Simulation summary

We ran TASK on r2SCAN+rVV10 geometries on 2H-phase MoS2 (P63/mmc) with 2% Zr-for-Mo substitution (dopant concentration 3.7×10²⁰ cm⁻³) (layered crystal in bulk form, neutral dopant superlattice, r2SCAN+rVV10 cell parameters of the undoped host, SOC excluded) (remark: not checked against measurements; its carriers just fill a band of the ordered array, and might be free in a random alloy) and found that its shift caused by doping in the lowest of the levels split from the top of the valence band is -0.427 eV, its spectral weight carried by the lowest component of the split valence band maximum is 13 %, its doping-induced shift of the second-lowest VBM-derived level is 0.096 eV and its spectral weight (SW) of the second lowest of the levels split from the top of the valence band is 85 %.
We ran HISS on an O vacancy near the interface of amorphous SiO2 on β-Ga2O3(-201) (6.1 Å into the β-Ga2O3 from interface 1, total charge +2, reaction: H in the O vacancy + H on a nearby anion → the vacancy + H2) (remark: one path at one site in one model; not checked against measurements) and found that its Ea (forward) is 1.25 eV, its reverse activation energy is 0.54 eV and its reaction energy ΔEr (EFS − EIS) is 0.71 eV.
We ran LAK on r2SCAN geometries on an In atom (neighbours O at 2.12, 2.15, 2.21, 2.34, 2.48 and 2.61 Å; H at 1.87 Å; nearest metal In at 3.28 Å; 1.87 Å from the defect) at an O vacancy holding two H (charge 0; as two H on metals; the missing O was bonded to 3 In and 1 Ga; nearest metals In at 2.1 Å, Ga at 2.2 Å, In at 2.3 Å, In at 2.4 Å and In at 3.3 Å) in In-Ga-O in the amorphous phase (In:Ga at. ratio 3:1) (remark: such values missed their lab check, which had only other elements; a learned potential made the glass) and found that its C_Q(¹¹⁵In) is -224 MHz and its asymmetry parameter η of the electric field gradient tensor is 0.40.
When Ru(dmpd)2 adsorbed on Ru(0001) precovered with 7.5 O per nm² (1.59 nm² cell, dmpd: 2,4-dimethylpentadienyl) is calculated with RPBE//rev-vdW-DF2 (remark: the same calculation in rev-vdW-DF2 missed its lab check on clean surfaces), the change in adsorbate binding energy from the clean surface (positive = weakened, negative = strengthened) is -0.19 eV.
When the reactant complex of the gas-phase ligand exchange BHCl2 + BH3 → BH2Cl + BH2Cl (spin-zero state) is calculated with PW6B95-D3(BJ)//ωB97X-D3(BJ) (remark: not checked against measurements), the H − H(separated reactants) at 298 K is -106.6 kJ/mol.
When a surface Zn atom (bonded to H and 3 O; 1.0 Å below the adsorbate-free surface's top heavy atom) beside reacted SiHMe3 (split into C3H9Si (on O) and H (on Zn)) on hydroxylated wurtzite ZnO(0001) surface with 5.6 OH per nm² in bridge sites (adsorbate coverage of 0.92 per nm²) is calculated with HSE06 ΔSCF on r2SCAN+rVV10 geometries (remark: its lab check passed, but had no case like this; the slab has an unscreened polarization field; the slab's own field lowers the top's lines by roughly 0.2 eV against the substrate's; other products may be lower), the zinc 2p3/2 core-electron binding energy shift (ΔCEBE) from the same level in the substrate is -0.13 eV.
We ran G0W0@ωB97X-D3(BJ)//ωB97X-D3(BJ) on gaseous Mo(dmae)2 (name: bis(2-dimethylaminoethoxo)molybdenum) (remark: not checked against measurements; a ground state's spin is unsure) and found that its negative of the energy of occupied level 25 relative to vacuum, counted from the highest, degenerate levels grouped is 19.0 eV, its negative of the energy of occupied level 26 relative to vacuum, counted from the highest, degenerate levels grouped is 20.8 eV, its negative of the energy of occupied level 27 relative to vacuum, counted from the highest, degenerate levels grouped is 20.8 eV, its negative of the energy of occupied level 28 relative to vacuum, counted from the highest, degenerate levels grouped is 23.3 eV, its negative of the energy of occupied level 29 relative to vacuum, counted from the highest, degenerate levels grouped is 23.4 eV and its negative of the energy of occupied level 30 relative to vacuum, counted from the highest, degenerate levels grouped is 28.2 eV.
We ran HISS on the complex formed by a Be-for-Al substitution and the N vacancy (BeAl–VN) in aluminum nitride (spin state with total moment 0 μB for defect charge 0 and 1 μB for defect charge -1) (remark: from an extrapolated curve; such barriers missed their lab check, and real ones can be far lower) and found that its Eb,n (classical, CC diagram, q = 0 before capture) is 0.00 eV.
We ran r2SCAN on r2SCAN+rVV10 geometries on an O atom (in C4H10AlO; bonded to C and Al, and to Zr of the surface) of the adsorbed product of the step O-H* + AlMe2(OiPr) → O-AlMe(OiPr)* + CH4 on hydroxylated monoclinic ZrO2(001), with 7.5 bridging OH per nm² (coverage 0.93 per nm²) (remark: the product may have lower forms) and found that its Bader atomic charge q(O) in the electronic ground state is -1.35 e, its O Bader charge (core-hole state, incl. hole charge) is -0.80 e and its increase in the adsorbate's Bader electron population with the core hole (an overestimate of the charge transfer) is 0.19.
When a surface Hf atom (bonded to 6 O, and to Cl of the adsorbate; 1.5 Å below the adsorbate-free surface's top heavy atom; one of 2 alike) beside reacted SiMeCl3 (split into CH3Cl2Si (on Hf and O) and Cl (on Hf)) on monoclinic HfO2(-111) hydroxylated to 2.3 bridged and 2.3 terminal OH groups/nm² (adsorbate coverage of 0.76 per nm²) is calculated with r2SCAN on r2SCAN+rVV10 geometries (remark: other products may be lower), the Bader atomic charge q(Hf) in the electronic ground state is 2.62 e, the Hf Bader charge (core-hole state, incl. hole charge) is 2.75 e and the spread of initial-state Hf 4f7/2 binding-energy shifts over like sites (maximum minus minimum) is 0.09 eV.
We ran LAK ΔSCF on r2SCAN geometries on an O atom (neighbours In at 2.10 Å (which has 5 O), In at 2.13 Å (6 O), Zn at 2.14 Å (5 O), In at 2.18 Å (5 O)) in amorphous In-Zn oxide (In:Zn = 5:1) (defect-free, quenched sample 7) (remark: not checked against measurements; a learned potential made the glass) and found that its XPS chemical shift ΔEb of the O 1s level relative to its mean in the defect-free film is -0.45 eV.
When a Ga atom (bonded to 5 O; 3.73 Å from the defect) at interstitial H (charge -1; as a hydroxyl; nearest metals Ga at 2.3 Å, In at 2.7 Å, In at 2.8 Å, In at 3.1 Å and Ga at 3.2 Å) in amorphous In-Ga-Zn-O (In:Ga:Zn = 2:3:1) is calculated with DFT (r2SCAN) (remark: not checked against measurements; a learned potential made the glass; it may ionize in a larger cell; metals trap two of the electrons, and in HSE06 such forms are almost never as stable as charge +1; without the cell's charged background, about 0.2 eV higher per unit of positive charge; with the core hole its sign may differ), the initial-state Ga 1s core-level binding energy shift relative to the Ga average in the defect-free film is -0.43 eV and the ΔEB(Ga 1s, initial state) with respect to the same site in the defect-free cell is 0.05 eV.
When Ca on Al's site next to interstitial H in α-Al2O3 [R-3c] (charge +1, spin 1/2, about C1 symmetry, nucleus: Al with 6 O at 1.79 to 2.03 Å, 2.01 Å from the atom with the most spin) is calculated with r2SCAN on HSE06 geometries (remark: the isotropic part lacks core polarization), the ²⁷Al isotropic hyperfine coupling constant is -11.9 MHz and the ²⁷Al dipolar hyperfine coupling b (A∥ = a_iso + 2b) is 0.63 MHz.
When a native As interstitial (As_i) in gallium arsenide (net magnetization 0 μB (q = +1), 1 μB (q = 0), metastable geometry for q = +1) is calculated with DD-r2SCAN (remark: such values missed their lab check), the vertical transition energy for radiative electron capture, initial charge state +1 is 0.87 eV, the vertical excitation energy from the defect level to the CBM, initial charge state 0 is 1.22 eV, the vertical photoluminescence energy for hole capture at charge 0 is 0.12 eV and the E_opt (vertical), hole photoionization to the valence band from charge +1 is 0.48 eV.
When ZrO2:Mg,Ta (3.12 and 6.25 cat%, respectively) in the monoclinic P21/c phase (σ = 0, single SQS configuration, Zr29Ta2MgO64) is calculated with r2SCAN+rVV10 (remark: not checked against measurements), the energy difference from the polar Pca2_1 phase, E − E(Pca2_1) is -33.4 meV per formula unit.
When zirconium nitride [Fm-3m, no. 225] (under [211] uniaxial tensile stress) is calculated with DFT (r2SCAN), the d_min(Zr–N) at peak stress (neighbor pairs of the unstrained lattice) is 2.28 Å and the maximum Zr–N bond length at peak stress (bonds as defined in the unstrained crystal) is 2.55 Å.